First-principles data

We ran r2SCAN on TaSnSe2 in #194 and found that its formation energy from the elements is -0.68 eV/atom.

When Co5NiGa6 in #65 is calculated with WC (remark: doubtful: it includes the strain energy of another functional's geometry), the formation energy from the elements is -0.27 eV/atom.

When V18CuNi2P3 in P3 is calculated with r2SCAN+rVV10 (remark: doubtful: it includes the strain energy of another functional's geometry), the formation energy from the elements is -0.39 eV/atom.

We ran PET-OMAD-S (machine-learned potential) on CaPtGa2 in #63 and found that its formation energy from the elements is -0.80 eV/atom.

When tetragonal barium tungsten oxide is calculated with LDA (remark: doubtful: it includes the strain energy of another functional's geometry), the formation energy from the elements is -2.92 eV/atom. In experiments on BaWO4 (I41/a), the formation enthalpy is -402 kcal/mol (298 K).

We ran BEEF-vdW on Ga2In2B2AsSb5 in #25 (remark: doubtful: it includes the strain energy of another functional's geometry) and found that its formation energy from the elements is 0.14 eV/atom.

When ZrHf2Se6 in #162 is calculated with SevenNet-0+D3(BJ) (machine-learned potential), the formation energy from the elements is -1.36 eV/atom.

We ran HSE06 on Zr5NbC5 in #12 (remark: doubtful: it includes the strain energy of another functional's geometry) and found that its formation energy from the elements is -0.90 eV/atom.

We ran HSE06 on Ca2ScCuO6 in #225 (remark: doubtful: it includes the strain energy of another functional's geometry) and found that its formation energy from the elements is -1.94 eV/atom.

When Ba2VO4 in I4/mmm is calculated with MS0 (remark: doubtful: it includes the strain energy of another functional's geometry), the formation energy from the elements is -2.95 eV/atom.

When Ta6Mo2W3Co in #71 is calculated with r2SCAN, the formation energy from the elements is -0.10 eV/atom.

We ran r2SCAN+rVV10 on Fe4Pt3Pd2 in #12 and found that its formation energy from the elements is -0.25 eV/atom.

When SrYCuSTe2 in #63 is calculated with PET-OMat-S+D3(BJ) (machine-learned potential), the formation energy from the elements is -1.42 eV/atom.

When Mn6Ge2P in P-62m is calculated with r2SCAN+rVV10 (remark: doubtful: it includes the strain energy of another functional's geometry), the formation energy from the elements is -0.40 eV/atom.

We ran r2SCAN on a sheet of PtSnNb2S8 in Pm (1 layer) (remark: doubtful: it includes the strain energy of another functional's geometry) and found that its formation energy from the elements is -0.80 eV/atom.

We ran PBEsol on Co3Pd5Ni2 in #156 and found that its formation energy from the elements is 0.09 eV/atom.